Calculated properties

formula; symmetry; method; wavenumber of the lowest-lying optical phonon at the Brillouin zone centre (negative if imaginary) [1/cm]
gold thallium selenide AuTlSe2; #5; PBEsol; 25.13
Zr6C2N; #162; PBEsol; 157.5